Compound & Space group & System & Functional & Result \\
\hline
PbSi3C2Ge2 & Cm & - & DFT (LDA) & volume per atom 17.7 Å3/atom \\
EuGeP2 & P3m1, trigonal & - & PET-OMat-S (machine-learned potential) & volume per atom 27.7 Å3/atom \\
Sn2GeSi5 & Cm & -1% uniaxial strain along [100] & GFN1-xTB (tight binding) & volume per atom 24.2 Å3/atom \\
Zr10AlGaPb6 & P-31m & on the lattice of Zr10AlGaSn6 & DFT-PBEsol & calculated VBM–CBM gap 0.00 eV \\
YCl3 & P63/m & - & DFT-PBEsol & calculated minimum vertical band gap 3.983 eV \\
HfSSe & P2_1/m, monoclinic & uniaxial [001] strain of +1.6%, laterally clamped & DFT-HSE06 & calculated VBM–CBM gap 1.33 eV \\
Sn4CdZnO6 & Cm, monoclinic & (010) biaxial strain, ε = -0.75% & DFT-PBE & longest O bond length in the first coordination shell 2.333 Å; strain component in the direction normal to (010) 0.144 % \\
PtSnS4 & P3m1, trigonal & uniaxially strained by -0.8% along [11-20] & PBE+D3(BJ) & lattice parameter a 3.605 Å; unit cell dimension c 10.95 Å; D_calc 5.985 g cm⁻³; average nearest-neighbor distance 2.477 Å; distance from sulfur to the closest atom in its first coordination shell 2.394 Å; longest S bond length in the first coordination shell 2.569 Å \\